crystal, space group, case, functional, energy relative to the unstrained structure [meV/atom], mean in-plane normal stress in the tension-positive convention [GPa]
Mg2CdHg4S7, R3m, under biaxial strain of +1% in the (0001) plane, AM05, 1.457, 0.929